First-principles data

* clean Mo(110) compared with amorphous SiO₂ with an OH density of 4.1 nm⁻², initial uptake of MoCl5 after the inhibitor butanoic acid (100 Pa; a full layer wherever it stays), at 10 Pa precursor: transition-state theory on r2SCAN+rVV10 (no better than guessing on published processes) (remark: this method missed its lab check on sticking probabilities; first steps on ideal surfaces, not a film's selectivity; one patch of a glass that a learned potential made; the limits are for a further step that takes 1 s or no time; the slab has a lower form; this approach missed its lab check on selectivity; uptake on SiO2 is rough) lower bound on log10(r_uptake on Mo(110) / r_uptake on SiO₂) at 250 °C 10.4, upper end of the range of log10(rate on Mo(110) / rate on SiO₂) for uptake at 250 °C 19.9